Calculated properties

MgHgSe2 in Pmn21 by r2SCAN+rVV10 shifted to the HSE06 gap => n (E ∥ a, λ = 589 nm) 2.73, n_b(589 nm) 2.77, index of refraction along c at a wavelength of 589 nm 2.80
Rb2K3PuO6 in C2/m, No. 12 by r2SCAN+U => depth of the opposite-spin VBM below the overall VBM 0.06 eV, energy of the other spin channel's band edge above the conduction band minimum 0.25 eV
CoPdZn2 in P4/mmm by r2SCAN => g(E_F) 0.29 per eV per atom
PbZn2Br6 in C2/c, No. 15 by r2SCAN+rVV10 => atomic volume 31.2 Å³ per atom